According to r²SCAN, GaB2NP2 [P3m1] has a volume per atom of 12 Å³ per atom.
At the AM05 level, orthorhombic Sn5GeSi4 [Imm2, no. 44] (remark: doubtful: the gap is so narrow that the bands may be inverted) shows a CBM effective mass of 0.13 mₑ.
At the r2SCAN+rVV10 level, rhombohedral ZnNiBa2 [R3m, no. 160] shows an electronic density of states near the Fermi level (within about 0.2 eV) of 0.818 states/eV per atom and a ⟨v_F⟩ of 2.959 10⁵ m/s.
At the HSE06 level, orthorhombic Ti3La [Cmmm, no. 65] (remark: doubtful: it relaxed to a cell whose proportions differ from the given one's by over 8%; without LO-TO splitting) shows a highest phonon wavenumber at q = 0 (without LO–TO splitting) of 210 1/cm.
At the r2SCAN+rVV10 level, AlGeTe3 [P-31m] shows an orientationally averaged effective hole mass (harmonic average) of 0.320 mₑ.
According to PBEsol, tetragonal AgSrF4 [I4/mcm, no. 140] has an electronic density of states near the Fermi level (within about 0.4 eV) of 0.448 states/eV per atom.
At the WC level, Rb2LiRhBr6 [P-3m1] shows a volume per atom of 30 Å³ per atom.
At the PBEsol level, Ag2InGaS4 [I-4] shows a calculated E_g of 0.6 eV.
At the r²SCAN level, trigonal CdLiNaO2 [P3m1, no. 156] (under biaxial strain of +3% in the (11-20) plane, other dimensions fixed) shows a ΔE vs. the undeformed cell of 10.41 meV/atom and a mean in-plane stress (negative in compression) of 4.200 GPa.
According to r²SCAN, rhombohedral AuK4RbP2 [R-3m, no. 166] has a heat of formation of -0.5 eV atom⁻¹.
At the rSCAN level, tetragonal CdZn2LaMg [I-4m2, no. 119] shows an electronic density of states near the Fermi level (within about 0.2 eV) of 0.770 states/eV per atom.
At the OFR2 level, cubic SnCuMgLi [F-43m, no. 216] (using the LiMgPtSn cell parameters) shows an electronic density of states near the Fermi level (within about 0.2 eV) of 0.170 states/eV per atom and a ⟨v_F⟩ of 8.061 10⁵ m/s.
At the LDA level, tetragonal InMg3N3 [P4/mmm, no. 123] (remark: without LO-TO splitting) shows a highest phonon wavenumber at q = 0 (without LO–TO splitting) of 647 1/cm.
According to SG4, BaSrTaNbO7 [P1] has a CBM effective mass of 1.98 mₑ.
According to r²SCAN, rhombohedral BiInTe2 [R3m, no. 160] (remark: without LO-TO splitting) has a highest phonon wavenumber at q = 0 (without LO–TO splitting) of 123 1/cm.
At the HSE06 level, TaWN [P31m] (on the lattice of TaNbN) shows an electronic density of states near the Fermi level (within about 0.2 eV) of 0.348 states/eV per atom.
According to r²SCAN, LaRhSi [P4/nmm] (remark: doubtful: it relaxed to a cell whose proportions differ from the given one's by over 8%) has an electronic density of states near the Fermi level (within about 0.2 eV) of 0.239 states/eV per atom, a Hill shear modulus of 36.37 GPa, a VRH Young's modulus of 87.61 GPa, a c11 of 162.3 GPa, a c12 of 61.62 GPa and a c13 of 37.45 GPa.
At the HSEsol level, BaRu2Sb2 [I4/mmm] shows a volume per atom of 23 Å³ per atom.
According to r²SCAN, Cs2Al2N2S [C2/m] has a ⟨d⟩ from the N site to its 3 NNs of 1.921 angstrom.
At the HSE06 level, trigonal GaSc4YN6 [P-3m1, no. 164] shows a calculated minimum direct energy gap of 2.193 eV.
According to r2SCANh, monoclinic GaV3O8 [Cm, no. 8] has a volume per atom of 11 Å³ per atom.
At the SG4 level, orthorhombic CoSi [Pnma, no. 62] (biaxial ε_∥ = -1.2%, (001) plane) shows an electronic density of states near the Fermi level (within about 0.2 eV) of 0.550 states/eV per atom, a ΔE vs. the undeformed cell of 3.660 meV/atom and a mean in-plane stress (negative in compression) of -4.486 GPa.
At the TASK level, trigonal PdV2SrO8 [P-3, no. 147] shows an orientationally averaged effective hole mass (harmonic average) of 3.488 mₑ.
According to DD-r2SCANH, rhombohedral GaRbC2O6 [R-3, no. 148] has a calculated E_g of 8.5 eV.